Ba2CaTe3 (P-3m1); r²SCAN; volume per atom: 40.0 A^3/atom
PbTiSe3 (P-1); GGA-PBEsol; computed VBM–CBM gap: 0.00 eV
BaCaTe2 (P4/mmm); r2SCAN+SOC; E_f: -1.93 eV/atom
Zr2ZnC (P6_3/mmc); r²SCAN; computed VBM–CBM gap: 0.00 eV
Sn2O3 (C2/m), +2% biaxial strain in the (001) plane; HSE06+D3(BJ); volume per atom: 15.6 A^3/atom
PdRh2Zn (I-4m2); r²SCAN; phonon-limited in-plane resistivity ρab at 300 K: 25.78 μΩ-cm; phonon-limited electrical resistivity ρc at 300 K: 66.40 μΩ-cm; λ: 0.357; electronic mean free path ℓ at 300 K: 5.527 nm
CsKGeCl6 (F-43m); MACE-MPA-0 (machine-learned potential); bulk modulus B0: 9 GPa
L10 VIr (P4/mmm), -0.5% biaxial strain in the (100) plane; OFR2; electronic DOS in a window of about ±0.2 eV centered on the Fermi energy: 1.059 states/eV per atom; average band velocity magnitude at EF: 4.457 10⁵ m/s; E_strain: 1.376 meV/atom; average in-plane stress (tensile positive): -3.022 GPa